Calculated properties

According to HSE06 hybrid DFT, Ca adsorbed on free-standing single-layer 2H-WSe2 (remark: lacks dispersion, which matters here; not checked against measurements) has a formation energy for charge state q = 0, with μ_Ca from face-centered cubic Ca of 1.39 eV.